Computed values

| formula | symmetry | case | functional | remark | result |
|---|---|---|---|---|---|
| strontium palladium oxide Sr2PdO3 | Immm | point defect Au_Pd, 1 in 5 | LAK | doubtful | total spin magnetic moment of the cell 1 Bohr magnetons |
| ClFeP | Pmn21 | neutral point defect Fe_i, 24-atom cell | DFT (PBEsol) | - | total spin magnetic moment of the cell 2 Bohr magnetons; largest atomic spin magnetic moment 1.460 Bohr magnetons |
| indium gallium aluminum nitride InGa3AlN5 | Cm | neutral point defect Va_Ga (site 3 of 3), 30-atom cell | DFT (PBE) | - | total spin magnetic moment of the cell 3 Bohr magnetons; largest atomic spin magnetic moment 0.460 Bohr magnetons |
| tungsten(VI) oxide (WO3) | P4/mmm | neutral point defect O_i, under +2% of biaxial strain in the (001) plane, 32-atom cell | r2SCAN meta-GGA | doubtful: the moment doesn't fit the electron count, so bands are partly filled on this k-mesh | total spin magnetic moment of the cell 2.41 Bohr magnetons; largest atomic spin magnetic moment 1.611 Bohr magnetons |
| Ba2CsI2P | P-6m2 | point defect Te_I, 1 in 8 | DFT (PBE) | - | total spin magnetic moment of the cell 1 Bohr magnetons; largest atomic spin magnetic moment 0.169 Bohr magnetons |
| tungsten molybdenum oxide W3MoO12 | P4 | point defect N_O (site 6 of 6), 8.33% N | DFT (PBEsol) | - | total spin magnetic moment of the cell 1 Bohr magnetons; largest atomic spin magnetic moment 0.396 Bohr magnetons |
| iron(III) niobate (FeNbO4) | F222 | point defect Co_Fe, 1 in 6 | DFT (PBEsol) | - | total spin magnetic moment of the cell 1 Bohr magnetons; largest atomic spin magnetic moment 3.660 Bohr magnetons |
| potassium telluride K5Te3 | P-1 | point defect Bi_Te (10-fold site), 1 in 12 | revPBE | doubtful: the moment doesn't fit the electron count, so bands are partly filled on this k-mesh | total spin magnetic moment of the cell 2 Bohr magnetons; largest atomic spin magnetic moment 1.226 Bohr magnetons |
| Ti3VO8 | Cmmm | Bi substituting for Ti (site 1 of 2), 1 in 6 | vdW-DF-cx | - | total spin magnetic moment of the cell 0.983 Bohr magnetons; largest atomic spin magnetic moment 0.833 Bohr magnetons |
| HfSiO4 | F-43m | Ga substituting for Si, 1 in 4 | DFT (PBE) | - | total spin magnetic moment of the cell 1 Bohr magnetons; largest atomic spin magnetic moment 0.124 Bohr magnetons |
| gallium aluminum antimonide GaAlSb2 | P3m1 | neutral point defect Sb_Ga (site 3 of 3), 36-atom cell | RPBE | doubtful | total spin magnetic moment of the cell 0.009 Bohr magnetons |
| hafnium zirconium oxide Hf3ZrO8 | Pmm2 | neutral point defect Li_i, 24-atom cell | DFT (PBE) | doubtful | total spin magnetic moment of the cell 0.125 Bohr magnetons; largest atomic spin magnetic moment 0.049 Bohr magnetons |
| α-gallium(III) oxide | R-3c | neutral point defect Va_Ga, 40-atom cell | RPBE | - | total spin magnetic moment of the cell 3 Bohr magnetons; largest atomic spin magnetic moment 0.283 Bohr magnetons |
| rutile magnesium fluoride | - | neutral point defect Va_Mg, 24-atom cell | PBE+D3(BJ) | - | total spin magnetic moment of the cell 2 Bohr magnetons; largest atomic spin magnetic moment 0.377 Bohr magnetons |
| gallium aluminum nitride Ga5AlN6 | P31m | point defect C_N (site 3 of 3), 5.56% C | mBJ | - | total spin magnetic moment of the cell 1 Bohr magnetons; largest atomic spin magnetic moment 0.317 Bohr magnetons |
| BTO (BaTiO3) | Pmm2 | point defect N_O (site 2 of 3), under +0.8% of biaxial strain in the (100) plane, 1 in 24 | DFT (PBEsol) | - | total spin magnetic moment of the cell 1 Bohr magnetons; largest atomic spin magnetic moment 0.510 Bohr magnetons |